PdPtGeSi (space group Pm), at 5 GPa
functional: GGA-PBE
DOS(E$_{F}$): 0.252 states/eV per atom

Cu2AuIn (space group F-43m)
functional: GGA-PBEsol
crystallographic density D$_{x}$: 11.89 g/cm3
average nearest-neighbour interatomic distance: 2.710 Å
unit cell dimension a: 6.258 Å
mean bond length between the In site and its 8 nearest neighbours: 2.710 Å

tetragonal BeTeO$_{4}$ (space group I$\bar{4}$, No. 82)
functional: GGA-PBEsol
C$_{33}$: 39.37 GPa
C$_{44}$: 17.71 GPa
Poisson's ratio ν$_{H}$ in the Hill approximation: 0.189
longitudinal wave velocity of the polycrystalline aggregate: 3.478 km s⁻¹
shear sound speed (polycrystalline): 2.153 km s⁻¹
Debye temperature Θ$_{D}$ from the average sound velocity: 287.0 K

cubic Al$_{3}$BN$_{4}$ (space group P$\bar{4}$3m, No. 215), under biaxial strain of +2.4% in the (001) plane
functional: HSE06@PBE
computed E$_{g}$ (direct): 4.355 eV

hexagonal Ta$_{5}$MoN$_{6}$ (tantalum molybdenum nitride) (space group P$\bar{6}$m2, No. 187), under biaxial strain of -1.2% in the (0001) plane
functional: r2SCAN meta-GGA
average volume per atom: 10.5 Å3/atom

BiNaK2F6 (space group P4/mmm), pressure: 1.5 GPa
functional: HSE06@PBE
computed VBM–CBM gap: 4.44 eV

rhombohedral ordered CoGe$_{0.25}$Si$_{0.75}$ (space group R3, No. 146), strained +2.4% in shear between [0001] and [11$\bar{2}$0]
functional: GGA-PBEsol
ΔE vs. the undeformed cell: 2.227 meV/atom
shear component of the stress tensor: 2.730 GPa

PtCu3 (space group C2/m)
functional: r2SCAN meta-GGA
unit cell dimension a: 8.591 Å
lattice parameter b: 2.732 Å
lattice parameter c: 4.407 Å
crystallographic density D$_{x}$: 12.69 g/cm3
average nearest-neighbour interatomic distance: 2.557 Å
∠(a, c) of the conventional cell: 102.7 °

inverse spinel ferrosoferric oxide
functional: vdW-DF-cx
remark: not the ground state
computed VBM–CBM gap: 0.00 eV

tetragonal Fe$_{6}$PtPd$_{5}$ intermetallic (space group P4/mmm, No. 123), -0.8% strain applied along the [100] axis
functional: GGA-PBE
average volume per atom: 13.8 Å3/atom

orthorhombic TaWMo$_{2}$Si$_{8}$ (tantalum tungsten molybdenum silicide) (space group Pmmm, No. 47), (100)-plane biaxial strain: +1.5%, cell clamped out of plane
functional: SCAN
electronic density of states near the Fermi level (within about 0.4 eV): 0.204 states/eV per atom

monoclinic magnesium metagermanate (space group C2/m, No. 12), (001)-plane biaxial strain: +3%, cell clamped out of plane
functional: GGA-PBEsol
ΔE vs. the undeformed cell: 13.29 meV/atom
⟨σ$_{∥}$⟩ (tension positive): 6.505 GPa